DFT results

r2SCAN predicts that substitutional Ge_(1−x)N_x (Fd-3m, x = 3.12%, [N] = 1.4×10²¹ cm⁻³) (periodically repeated neutral impurity with -43m point symmetry, at the pure host's r2SCAN lattice constants) (remark: not checked against measurements) has a ⟨d_NN⟩ around N of 2.144 Å, a N off-centering distance of 0.00 Å and a mean nearest-neighbour distance at the substitution site in the pristine host of 2.458 Å.